Computed values

adsorbed Pd monomer on fully F-capped Si(111) (one F per topmost Si); r²SCAN+rVV10 (remark: the saddle lies beneath the surface; an idealized termination); d_min(adatom–Si) at the saddle point of the lowest-energy hopping path: 2.35 Å; height h at the TS of the most favorable hop, above the top atom of the clean surface: -3.54 Å; size of the adatom's Hirshfeld spin moment at the activated state of the easiest hop: 0.00 μ_B